Calculated properties

Compound, Space group, System, Method, Remark, Result
CsNa2TlCl4, "P2/m, monoclinic", -, AK13, doubtful, conduction-band effective mass 1.58 m_0
Mg3BN3, "P4/mmm, tetragonal", -, vdW-DF3-opt1, without LO-TO splitting, top zone-centre optical mode 1733 1/cm
MoWV4, "F-43m, cubic", -, DFT (PBEsol), -, cell volume per atom 14 Å3/atom
CaGa2SiP3N, Cm, -, OFR2, -, cell volume per atom 18 Å3/atom
Pd2AgB, R3m, -, hybrid DFT (HSE06), -, density of electronic states g(E) within roughly 0.2 eV on either side of the Fermi level 0.210 states/eV per atom; ⟨vF⟩ 8.501 10⁵ m/s
delafossite RhPdO2, -, -, OFR2, -, density of electronic states g(E) within roughly 0.2 eV on either side of the Fermi level 0.158 states/eV per atom; ⟨vF⟩ 5.550 10⁵ m/s
AuBr3, "R-3m, rhombohedral", -, DFT (r2SCAN), -, lowest zone-centre optic mode frequency (negative when imaginary) -55.20 1/cm
Ca2MgTe3, "P-3m1, trigonal", -, DFT (r2SCAN), -, enthalpy of formation -1.6 eV atom⁻¹
SnGe3Si2N8, "R-3m, rhombohedral", -, PET-OMat-S (machine-learned potential), -, cell volume per atom 10 Å3/atom
ZrMo2Se8, "P-3m1, trigonal", -, optB88-vdW, doubtful: the gap is so narrow that the bands may be inverted, conduction-band effective mass 0.76 m_0
NiAl5, "C2/m, monoclinic", -, DFT (r2SCAN), -, B0 114 GPa
Ag2Al, "Fm-3m, cubic", -, DFT (PBEsol), -, elastic stiffness constant C44 14.65 GPa; VRH Poisson's ratio 0.436; longitudinal sound velocity vl (polycrystalline) 3.753 km s⁻¹; polycrystalline transverse sound velocity 1.267 km s⁻¹; Debye temperature from elastic constants 162.2 K
Cs2KRbAg2P2, Pm, -, DFT (PBEsol), doubtful, static dielectric constant κ 13
In6Al2P5As3, Cm, -, r²SCAN+SOC, -, enthalpy of formation -0.4 eV atom⁻¹
NbVMo2, "F-43m, cubic", -, DFT-LDA, -, cell volume per atom 15 Å3/atom
NaRhTe2, R-3m, -, PBEsol+DMFT, -, largest lasting magnetic moment of any d shell in the paramagnetic regime 0.000 μ_B; largest instantaneous d-shell moment m_inst 1.132 μ_B
La4O, "Pm-3m, cubic", -, MACE-MPA-0 (machine-learned potential), -, B0 47 GPa
Pd4S, P-421c, -, hybrid DFT (HSE06), -, cell volume per atom 15 Å3/atom
Sr3SSe2, "Immm, orthorhombic", -, DFT (r2SCAN), -, cell volume per atom 30 Å3/atom
ZnHfO3, "R-3, rhombohedral", -, r²SCAN+rVV10, -, conduction-band effective mass 0.40 m_0
CoAuIn4, "P4/mmm, tetragonal", -, optB88-vdW, -, density of electronic states g(E) within roughly 0.2 eV on either side of the Fermi level 0.638 states/eV per atom
Ge3SeTe2, "Immm, orthorhombic", -, hybrid DFT (HSE06), -, calculated band gap Eg 0.4 eV
A15 Mo3Sn, -, -2% biaxial strain in the (001) plane, CHGNet 0.3.0 (machine-learned potential), -, elastic strain energy 10.62 meV per atom; average in-plane stress (σxx + σyy)/2 (tensile > 0) -5.017 GPa
CaCu2P2, "I4/mmm, tetragonal", -, PBEsol+SOC, -, calculated band gap Eg 0.0 eV